DFT results

formula  case  functional  remark  initial-state chemical shift of the O 1s binding energy from its mean in the defect-free film [eV]  initial-state contribution to the O 1s binding energy shift, referenced to the same atom with no defect present [eV]
amorphous ternary oxide containing indium and gallium in a mole ratio of 1 to 2  O atom (bonded to 4 In; 3.64 Å from the defect) at an O vacancy holding two H (charge 0; as two H on metals; the missing O was bonded to 2 Ga; nearest metals Ga at 1.7 Å, Ga at 1.9 Å, Ga at 2.6 Å, In at 3.4 Å and In at 3.5 Å)  DFT-r2SCAN  not checked against measurements; a learned potential made the glass; includes a lasting rearrangement of the glass; with the core hole its sign may differ  0.18  0.08
amorphous form of Ga2O3  O atom (bonded to 3 Ga; 2.03 Å from the defect) at an O vacancy (charge 0; the missing O was bonded to 3 Ga; nearest metals Ga at 1.4 Å, Ga at 1.7 Å, Ga at 2.3 Å, Ga at 3.3 Å and Ga at 3.4 Å)  DFT-r2SCAN  not checked against measurements; a learned potential made the glass; includes a lasting rearrangement of the glass; with the core hole its sign may differ  -0.41  -0.18
amorphous InGaZnO_x (In/Ga/Zn molar ratio 2/3/1)  O atom (bonded to 2 In and 2 Ga; 3.42 Å from the defect) at an O vacancy with one H 5.5 Å away (charge +1; as H on metal; the missing O was bonded to 1 In and 2 Ga; the metals nearest to the vacant site are Ga at 1.8 Å, Ga at 2.1 Å, In at 2.3 Å, Ga at 2.8 Å and Ga at 3.3 Å)  DFT-r2SCAN  not checked against measurements; a learned potential made the glass; without the cell's charged background, about 0.2 eV higher per unit of positive charge; with the core hole its sign may differ  -0.06  -0.14
amorphous ternary oxide containing gallium and zinc in a mole ratio of 5 to 1  O atom (bonded to 3 Ga; 2.99 Å from the defect) at an O vacancy holding one H (charge +1; as H on metal; the missing O was bonded to 3 Ga and 1 Zn; nearest metals Ga at 1.7 Å, Ga at 2.1 Å, Ga at 2.3 Å, Zn at 2.8 Å and Ga at 3.5 Å)  DFT-r2SCAN  not checked against measurements; a learned potential made the glass; without the cell's charged background, about 0.2 eV higher per unit of positive charge; with the core hole its sign may differ  -0.18  0.15
InGaZnO4 quenched into the amorphous state at 3 K ps⁻¹  O atom (bonded to 1 Ga and 2 Zn; 2.83 Å from the defect) at an O vacancy holding one H (charge -1; as H on metal; the missing O was bonded to 2 Ga and 2 Zn; nearest metals Ga at 1.6 Å, Zn at 1.7 Å, Zn at 2.0 Å, Ga at 2.5 Å and Zn at 3.4 Å)  DFT-r2SCAN  not checked against measurements; a learned potential made the glass; it may ionize in a larger cell; metals trap two of the electrons, and in HSE06 such forms are almost never as stable as charge +1; without the cell's charged background, about 0.2 eV higher per unit of positive charge; with the core hole its sign may differ  -0.52  -0.17
amorphous ternary oxide containing gallium and zinc in a mole ratio of 1 to 2  O atom (bonded to 1 Ga and 3 Zn; 3.34 Å from the defect) at interstitial H (charge +1; as a hydroxyl; nearest metals Zn at 2.5 Å, Ga at 2.5 Å, Zn at 2.6 Å, Zn at 2.9 Å and Zn at 3.1 Å)  DFT-r2SCAN  not checked against measurements; a learned potential made the glass; without the cell's charged background, about 0.2 eV higher per unit of positive charge; with the core hole its sign may differ  -0.32  0.19
amorphous In-Ga-Zn oxide (In:Ga:Zn = 5:1:6)  O atom (bonded to 1 In and 2 Zn; 3.54 Å from the defect) at interstitial H (charge +1; as a hydroxyl; nearest metals In at 2.6 Å, In at 2.6 Å, Zn at 2.7 Å, Zn at 2.7 Å and In at 3.0 Å)  DFT-r2SCAN  not checked against measurements; a learned potential made the glass; without the cell's charged background, about 0.2 eV higher per unit of positive charge; with the core hole its sign may differ  -0.56  -0.24
amorphous In-Zn oxide (In:Zn = 2:1)  O atom (bonded to 3 In and 1 Zn; 2.91 Å from the defect) at interstitial H (charge -1; as H on metal; nearest metals In at 1.9 Å, In at 2.0 Å, Zn at 2.9 Å, In at 3.1 Å and In at 3.1 Å)  DFT-r2SCAN  not checked against measurements; a learned potential made the glass; usually not the lowest form at this charge; without the cell's charged background, about 0.2 eV higher per unit of positive charge; with the core hole its sign may differ  -0.17  -0.08
amorphous ternary oxide containing gallium and zinc in a mole ratio of 2 to 1  O atom (bonded to 2 Ga and 1 Zn; 3.72 Å from the defect) at interstitial H (charge -1; as a hydroxyl; nearest metals Ga at 2.4 Å, Zn at 2.6 Å, Zn at 2.7 Å, Zn at 3.1 Å and Ga at 3.2 Å)  DFT-r2SCAN  not checked against measurements; a learned potential made the glass; metals trap two of the electrons; without the cell's charged background, about 0.2 eV higher per unit of positive charge; with the core hole its sign may differ  0.03  -0.24
amorphous InGaZnO_x (In/Ga/Zn molar ratio 2/1/3)  O atom (bonded to 4 Zn; 2.67 Å from the defect) at interstitial H (charge -1; as H on metal; nearest metals Zn at 1.7 Å, Zn at 1.8 Å, Zn at 1.9 Å, Ga at 3.5 Å and In at 3.5 Å)  DFT-r2SCAN  not checked against measurements; a learned potential made the glass; usually not the lowest form at this charge; includes a lasting rearrangement of the glass; without the cell's charged background, about 0.2 eV higher per unit of positive charge; with the core hole its sign may differ  -0.14  0.17
amorphous InGaZnO_x (In/Ga/Zn molar ratio 1/2/1)  O atom (bonded to 2 Ga and 2 Zn; 3.98 Å from the defect) at an O vacancy holding one H (charge -1; as H on metal; the missing O was bonded to 1 In, 1 Ga and 1 Zn; nearest metals Ga at 1.8 Å, Zn at 2.1 Å, In at 2.6 Å, Zn at 3.0 Å and Ga at 3.2 Å)  DFT-r2SCAN  not checked against measurements; a learned potential made the glass; it may ionize in a larger cell; metals trap two of the electrons, and in HSE06 such forms are almost never as stable as charge +1; without the cell's charged background, about 0.2 eV higher per unit of positive charge; with the core hole its sign may differ  0.17  -0.40
amorphous ternary oxide containing indium and zinc in a mole ratio of 1 to 5  O atom (bonded to 4 Zn; 3.11 Å from the defect) at interstitial H (charge -1; as a hydroxyl; nearest metals Zn at 2.4 Å, Zn at 2.5 Å, Zn at 2.7 Å, Zn at 2.8 Å and Zn at 2.8 Å)  DFT-r2SCAN  not checked against measurements; a learned potential made the glass; it may ionize in a larger cell; metals trap two of the electrons, and in HSE06 such forms are almost never as stable as charge +1; without the cell's charged background, about 0.2 eV higher per unit of positive charge; with the core hole its sign may differ  -0.26  -0.23
amorphous ternary oxide containing indium and gallium in a mole ratio of 1 to 1  O atom (bonded to 3 Ga; 3.45 Å from the defect) at an O vacancy (charge 0; the missing O was bonded to 1 In and 2 Ga; nearest metals Ga at 1.5 Å, Ga at 1.7 Å, In at 2.3 Å, In at 3.5 Å and In at 3.6 Å)  DFT-r2SCAN  not checked against measurements; a learned potential made the glass; with the core hole its sign may differ  -0.48  0.01
amorphous ternary oxide containing indium and zinc in a mole ratio of 5 to 1  O atom (bonded to 3 In and 1 Zn; 3.09 Å from the defect) at interstitial H (charge +1; as a hydroxyl; nearest metals Zn at 2.4 Å, In at 2.6 Å, In at 2.7 Å, In at 2.8 Å and Zn at 2.8 Å)  DFT-r2SCAN  not checked against measurements; a learned potential made the glass; without the cell's charged background, about 0.2 eV higher per unit of positive charge; with the core hole its sign may differ  -0.17  0.01
amorphous InGaZnO_x (In/Ga/Zn molar ratio 1/3/2)  O atom (bonded to 2 Ga and 1 Zn; 3.69 Å from the defect) at interstitial H (charge -1; as a hydroxyl; nearest metals Ga at 2.4 Å, Zn at 2.4 Å, In at 2.7 Å, Ga at 3.0 Å and Ga at 3.0 Å)  DFT-r2SCAN  not checked against measurements; a learned potential made the glass; metals trap two of the electrons, and in HSE06 such forms are almost never as stable as charge +1; without the cell's charged background, about 0.2 eV higher per unit of positive charge; with the core hole its sign may differ  -1.18  -0.10
amorphous Ga-Zn oxide (Ga:Zn = 1:1)  O atom (bonded to 2 Ga and 1 Zn; 2.58 Å from the defect) at an O vacancy holding two H (charge 0; as two H on metals; the missing O was bonded to 2 Ga and 1 Zn; nearest metals Ga at 1.7 Å, Ga at 2.0 Å, Zn at 2.4 Å, Zn at 3.0 Å and Zn at 3.3 Å)  DFT-r2SCAN  not checked against measurements; a learned potential made the glass; with the core hole its sign may differ  -0.46  -0.01